An O atom (bonded to 1 In and 2 Ga; 3.91 Å from the defect) at interstitial H (charge -1; as a hydroxyl; nearest metals Ga at 2.4 Å, In at 2.6 Å, Ga at 2.9 Å, Ga at 3.0 Å and Ga at 3.1 Å) in indium gallium oxide (amorphous, 1 In per 1 Ga) was studied in LAK on r2SCAN geometries (remark: such values missed their lab check; a learned potential made the glass; metals trap two of the electrons, and in HSE06 such forms are almost never as stable as charge +1; includes a lasting rearrangement of the glass), where its ¹⁷O quadrupole coupling constant (C_Q) equals 5.13 MHz. Within HSE06-D3(BJ)//r2SCAN+rVV10, the reaction Ga(CH3)3(g) + H* → Ga(CH3)2* + CH4(g) (exchange with a surface group; the two bonds swap partners) at a surface Si atom on H-terminated Si(110) (A$_{cell}$ = 1.25 nm²) (remark: its k-points omit Γ, so the gap may be too wide) is found to have a calculated E$_{LUMO}$ − E$_{HOMO}$ of the thin slab before the step (surface states counted) of 2.51 eV, a highest occupied level of the slab relative to the vacuum level before the reaction of -5.53 eV, a position of the initial slab's lowest empty electronic state relative to E$_{vac}$ of -3.02 eV, a calculated E$_{LUMO}$ − E$_{HOMO}$ of the thin slab in the TS configuration (surface states counted) of 2.46 eV, a calculated HOMO–LUMO gap of the thin slab after reaction (including surface states, any gaseous by-product removed) of 2.46 eV and a top of the slab's occupied states referenced to vacuum after the step once any gaseous product has left of -5.35 eV. the reaction Rh(cod)(Cp)* → Rh(cyclo[CH2CH2CHCHCH2CHCHCH])(Cp)* + H* on Rh(111) precovered with 10.2 H per nm² (1.57 nm² cell, cod: 1,5-cyclooctadiene) was studied in harmonic transition-state theory on r2SCAN+rVV10//rev-vdW-DF2 (remark: the same calculation in rev-vdW-DF2 missed its lab check on clean surfaces' barriers; any barrier to entering the layer is left out; the slab's lower magnetic state isn't used; may be too fast, as any rise to the separated fragments isn't counted), where its log10 of the probability of reaction per impinging gas molecule at 300 °C, provided the layer does not block it equals 0.0. a Pca2_1 HfO$_2$ (101) slab in vacuum (8 cation layers) (polar along c, each face carrying 1 NH in place of 1 O per 36 Å²) was studied in r2SCAN+rVV10 (remark: not checked against measurements; it may have no barrier to the lower form; only metastable), where its mean bond length of N bound to 4 cations (inside the film) equals 2.11 Å and its mean Bader charge of N bound to 4 cations (inside the film) equals -1.66 e.